First-principles data

crystal  space group  case  method  result  experimental value
h-BN  P63/mmc  -1.5% biaxial strain in the (0001) plane  LDA (VWN)  computed VBM–CBM gap 3.48 eV  unstrained BN (hexagonal, P63/mmc): band gap 6.0 eV
trigonal Al3In3N5P  P3m1, no. 156  +0.8% (0001) biaxial strain  DFT (r2SCAN)  out-of-plane strain ε_⊥ for the (0001) orientation -0.605 %  -
MoTaS4  -  two-dimensional crystal, under an in-plane biaxial strain of +3%  DFT-PBEsol  work function Φ 6.09 eV  -
Sr2BiNbO6  I4/m  -  DFT-PBE  average volume per atom 15.1 Å^3/atom  -